Calculated properties

ZrIr4Zn in F-43m (at 3 GPa) was studied in MACE-MPA-0 (machine-learned potential), where its volume per atom equals 16.2 Å^3/atom.
Mo<sub>3</sub>WS<sub>3</sub>Se<sub>5</sub> in No. 156 (-2.4% biaxial strain in the (0001) plane) was studied in PBE+D3(BJ), where its volume per atom equals 18.0 Å^3/atom.
bismuth ruthenium oxide pyrochlore (-1.5% biaxial strain in the (110) plane) was studied in DFT (LDA), where its volume per atom equals 11.6 Å^3/atom.
MgMnOS in Cm (+3.6% uniaxial strain along [100]) was studied in DFT-PBE, where its volume per atom equals 14.3 Å^3/atom.
Cd3S2Te in I4/mmm was studied in r2SCAN+rVV10, where its volume per atom equals 22.7 Å^3/atom.
Within MACE-MPA-0 (machine-learned potential), AlY<sub>2</sub>LaO<sub>6</sub> in No. 31 is found to have a volume per atom of 14.4 Å^3/atom.
Within PET-OMat-S (machine-learned potential), Bi<sub>2</sub>SnZn in No. 160 is found to have a volume per atom of 36.2 Å^3/atom.
Within PET-MAD-S 1.6 (machine-learned potential), V<sub>2</sub>F in No. 69 is found to have a volume per atom of 12.1 Å^3/atom.